Crystal  Case  Theory  Remark  two-body interaction energy at 1.8 Å separation [eV]  two-body interaction energy at 2 Å separation [eV]  two-body interaction energy at 2.2 Å separation [eV]
isolated neutral La–Re atom pair  lowest electronic state found, relative to the separate atoms  scalar-relativistic Hartree-Fock  not checked against measurements; lacks spin-orbit coupling, which matters here  8.433  3.620  1.765